First-principles data

formula; case; functional; remark; quadrupole interaction constant C_Q of the ⁷¹Ga nucleus [MHz]
reduced-density amorphous InGaZnO₄ (ρ = 4.75 g cm⁻³); "Ga atom (bonded to 4 O; 2.76 Å from the defect) at an O vacancy holding two H (charge +2; as one H on metal and a hydroxyl; the missing O was bonded to 1 Ga and 2 Zn; nearest metals Ga at 1.8 Å, Zn at 2.5 Å, Zn at 2.8 Å, In at 3.1 Å and Ga at 3.7 Å)"; LAK on r2SCAN geometries; "such values missed their lab check; a learned potential made the glass"; 14.6